PET-MAD-S 1.6 (machine-learned potential) predicts that Zn2Be2S3Se (space group P3m1) (remark: without LO-TO splitting) has a maximum zone-center phonon frequency (no LO-TO splitting) of 624 1/cm.
SevenNet-0 (machine-learned potential) gives PtRh2Cd6 (space group P-3m1) (remark: without LO-TO splitting) a maximum zone-center phonon frequency (no LO-TO splitting) of 143 1/cm.
HSEsol gives In7Ti (space group Fm-3m) (remark: without LO-TO splitting) a maximum zone-center phonon frequency (no LO-TO splitting) of 146 1/cm.
r2SCAN predicts that Sn2RuZr4Hf2 (space group Amm2) (remark: without LO-TO splitting) has a maximum zone-center phonon frequency (no LO-TO splitting) of 207 1/cm.
r2SCAN+D3(BJ) gives C2H6Br5SeTa (space group Cmc21) (at 2 GPa) (remark: without LO-TO splitting) a maximum zone-center phonon frequency (no LO-TO splitting) of 3196 1/cm.
PBEsol gives MgNa2Br2Cl2 (space group I4/mmm) (remark: without LO-TO splitting) a maximum zone-center phonon frequency (no LO-TO splitting) of 337 1/cm.
PBEsol gives CuEu2H6 (space group P-3m1) (remark: without LO-TO splitting) a maximum zone-center phonon frequency (no LO-TO splitting) of 1191 1/cm.
BEEF-vdW predicts that Sr2OPo (space group P4/nmm) (remark: without LO-TO splitting) has a maximum zone-center phonon frequency (no LO-TO splitting) of 362 1/cm.
SevenNet-0 (machine-learned potential) predicts that In3Mg2 (space group R-3m) (remark: without LO-TO splitting) has a maximum zone-center phonon frequency (no LO-TO splitting) of 199 1/cm.
rVV10 predicts that Bi5InSr2 (space group Cmmm) (remark: without LO-TO splitting) has a maximum zone-center phonon frequency (no LO-TO splitting) of 116 1/cm.
PET-OMAD-S (machine-learned potential) predicts that Ge2Sn2STe3 (space group Pmmm) (remark: without LO-TO splitting) has a maximum zone-center phonon frequency (no LO-TO splitting) of 163 1/cm.
PBEsol predicts that Ga3In3N2As4 (space group P3m1) (remark: without LO-TO splitting) has a maximum zone-center phonon frequency (no LO-TO splitting) of 554 1/cm.
PBEsol predicts that InAgSr (space group P-62m) (remark: without LO-TO splitting) has a maximum zone-center phonon frequency (no LO-TO splitting) of 139 1/cm.
vdW-DF-cx gives SnIn2 (space group Fm-3m) (constrained to the In2Ge lattice) (remark: without LO-TO splitting) a maximum zone-center phonon frequency (no LO-TO splitting) of 140 1/cm.
PET-MAD-S 1.6 (machine-learned potential) predicts that AgSrSb (space group P-6m2) (remark: without LO-TO splitting) has a maximum zone-center phonon frequency (no LO-TO splitting) of 159 1/cm.
PBEsol gives Lu3NbO7 (space group Cmcm) (on the lattice of La3NbO7) (remark: without LO-TO splitting) a maximum zone-center phonon frequency (no LO-TO splitting) of 844 1/cm.
PBEsol gives Mg2Pb3S5 (space group I4/mmm) (remark: without LO-TO splitting) a maximum zone-center phonon frequency (no LO-TO splitting) of 342 1/cm.
PET-OMAD-S (machine-learned potential) predicts that Pb5Ge6C (space group Pm) (remark: doubtful: it relaxed to a cell whose proportions differ from the given one's by over 8%; without LO-TO splitting) has a maximum zone-center phonon frequency (no LO-TO splitting) of 666 1/cm.
PBEsol predicts that AlTlF6 (space group R-3) (remark: without LO-TO splitting) has a maximum zone-center phonon frequency (no LO-TO splitting) of 595 1/cm.
HSE06 predicts that YCoIn (space group C2/m) (remark: doubtful: it relaxed to a cell whose proportions differ from the given one's by over 8%; without LO-TO splitting) has a maximum zone-center phonon frequency (no LO-TO splitting) of 227 1/cm.
PBEsol gives RuLaGeSi (space group P21/m) (remark: without LO-TO splitting) a maximum zone-center phonon frequency (no LO-TO splitting) of 418 1/cm.
PET-MAD-S 1.6 (machine-learned potential) predicts that In6P4AsSb (space group P3m1) (remark: without LO-TO splitting) has a maximum zone-center phonon frequency (no LO-TO splitting) of 327 1/cm.
MACE-MPA-0 (machine-learned potential) gives Al6Cu2CoPt (space group P3m1) (remark: without LO-TO splitting) a maximum zone-center phonon frequency (no LO-TO splitting) of 358 1/cm.
PET-OMat-S (machine-learned potential) predicts that NiCo3Mn4 (space group Amm2) (remark: without LO-TO splitting) has a maximum zone-center phonon frequency (no LO-TO splitting) of 319 1/cm.